DFT results

HSE06 on r2SCAN geometries gives a Ga atom (bonded to 4 O at 1.82 to 1.96 Å) in Ga2O3 with an amorphous structure (sample 7, generated by quenching, no defect introduced) (remark: such values missed their lab check; a learned potential made the glass; the sign means little, as η is near 1) a quadrupole coupling C_Q of ⁷¹Ga of 26.8 MHz.
HSE06 on r2SCAN geometries gives a Ga atom (bonded to 4 O; 3.13 Å from the defect) at an O vacancy (charge 0; the missing O was bonded to 3 Ga; nearest metals Ga at 1.6 Å, Ga at 1.7 Å, Ga at 2.3 Å, Ga at 2.9 Å and Ga at 3.1 Å) in non-crystalline In-Ga oxide of metal composition In:Ga = 1:2 (remark: such values missed their lab check; a learned potential made the glass) a quadrupole coupling C_Q of ⁷¹Ga of 20.7 MHz.
DFT (r2SCAN) gives a Ga atom (bonded to 4 O at 1.78 to 1.85 Å) in amorphous Ga-Zn oxide (Ga:Zn = 5:1) (defect-free, quenched sample 4) (remark: such values missed their lab check; a learned potential made the glass) a quadrupole coupling C_Q of ⁷¹Ga of -13.0 MHz and a field-gradient asymmetry η of 0.74.
DFT (r2SCAN) gives a Ga atom (bonded to 5 O at 1.90 to 1.99 Å) in non-crystalline In–Ga–Zn oxide with [In]:[Ga]:[Zn] = 3:2:1 (sample 8, generated by quenching, no defect introduced) (remark: such values missed their lab check; a learned potential made the glass) a quadrupole coupling C_Q of ⁷¹Ga of 20.5 MHz and a field-gradient asymmetry η of 0.38.
HSE06 on r2SCAN geometries gives a Ga atom (bonded to 5 O; to 4 O without the defect; 3.91 Å from the defect) at interstitial H (charge -1; as a hydroxyl; nearest metals Ga at 2.5 Å, In at 2.7 Å, Ga at 2.7 Å, Ga at 2.9 Å and Ga at 2.9 Å) in non-crystalline In-Ga oxide of metal composition In:Ga = 1:5 (remark: such values missed their lab check; a learned potential made the glass; metals trap two of the electrons, and in HSE06 such forms are almost never as stable as charge +1; the sign means little, as η is near 1) a quadrupole coupling C_Q of ⁷¹Ga of -18.5 MHz.
HSE06 on r2SCAN geometries gives a Ga atom (bonded to 5 O; 3.48 Å from the defect) at an O vacancy (charge 0; the missing O was bonded to 1 In, 2 Ga and 1 Zn; nearest metals Ga at 1.5 Å, Zn at 1.7 Å, Ga at 2.3 Å, In at 2.3 Å and Ga at 3.5 Å) in non-crystalline In–Ga–Zn oxide with [In]:[Ga]:[Zn] = 1:4:1 (remark: such values missed their lab check; a learned potential made the glass) a quadrupole coupling C_Q of ⁷¹Ga of 25.1 MHz.
LAK on r2SCAN geometries gives a Ga atom (bonded to 4 O; 2.30 Å from the defect) at interstitial H (charge +1; as a hydroxyl; nearest metals Ga at 2.3 Å, Zn at 2.4 Å, Zn at 2.5 Å, Ga at 2.7 Å and Ga at 2.8 Å) in non-crystalline Ga-Zn oxide of metal composition Ga:Zn = 1:1 (remark: such values missed their lab check; a learned potential made the glass; the sign means little, as η is near 1) a quadrupole coupling C_Q of ⁷¹Ga of 13.0 MHz.
DFT (r2SCAN) predicts that a Ga atom (bonded to 5 O; 3.44 Å from the defect) at interstitial H (charge -1; as H on metal; nearest metals In at 1.8 Å, In at 2.1 Å, In at 2.8 Å, Ga at 3.1 Å and In at 3.2 Å) in non-crystalline In–Ga–Zn oxide with [In]:[Ga]:[Zn] = 2:1:1 (remark: such values missed their lab check; a learned potential made the glass; usually not the lowest form at this charge) has a quadrupole coupling C_Q of ⁷¹Ga of -12.3 MHz and a field-gradient asymmetry η of 0.78.
DFT (r2SCAN) gives a Ga atom (bonded to 4 O; 3.83 Å from the defect) at interstitial H (charge -1; as H on metal; nearest metals Ga at 1.5 Å, Ga at 2.5 Å, Ga at 2.8 Å, Ga at 3.0 Å and Ga at 3.1 Å) in amorphous Ga-Zn oxide (Ga:Zn = 2:1) (remark: such values missed their lab check; a learned potential made the glass; usually not the lowest form at this charge) a quadrupole coupling C_Q of ⁷¹Ga of 15.5 MHz and a field-gradient asymmetry η of 0.80.
HSE06 on r2SCAN geometries gives a Ga atom (bonded to 5 O; to 4 O without the defect; 3.44 Å from the defect) at an O vacancy holding two H (charge 0; as two H on metals; the missing O was bonded to 2 Ga and 1 Zn; nearest metals Ga at 1.8 Å, Zn at 2.0 Å, Ga at 2.8 Å, Zn at 3.2 Å and Zn at 3.3 Å) in non-crystalline Ga-Zn oxide of metal composition Ga:Zn = 1:5 (remark: such values missed their lab check; a learned potential made the glass; includes a lasting rearrangement of the glass; the sign means little, as η is near 1) a quadrupole coupling C_Q of ⁷¹Ga of 7.7 MHz.
LAK on r2SCAN geometries predicts that a Ga atom (bonded to 5 O; to 4 O without the defect; 2.50 Å from the defect) at interstitial H (charge -1; as a hydroxyl; nearest metals Ga at 2.5 Å, In at 2.5 Å, In at 2.9 Å, In at 2.9 Å and Ga at 2.9 Å) in non-crystalline In-Ga oxide of metal composition In:Ga = 2:1 (remark: such values missed their lab check; a learned potential made the glass; metals trap two of the electrons, and in HSE06 such forms are almost never as stable as charge +1; includes a lasting rearrangement of the glass) has a quadrupole coupling C_Q of ⁷¹Ga of 11.1 MHz.
HSE06 on r2SCAN geometries predicts that a Ga atom (bonded to 4 O; 3.57 Å from the defect) at interstitial H (charge -1; as a hydroxyl; nearest metals Zn at 2.3 Å, Zn at 2.4 Å, Zn at 2.4 Å, Zn at 2.7 Å and Ga at 2.9 Å) in non-crystalline Ga-Zn oxide of metal composition Ga:Zn = 1:2 (remark: such values missed their lab check; a learned potential made the glass; it may ionize in a larger cell; metals trap two of the electrons, and in HSE06 such forms are almost never as stable as charge +1; includes a lasting rearrangement of the glass) has a quadrupole coupling C_Q of ⁷¹Ga of 8.8 MHz.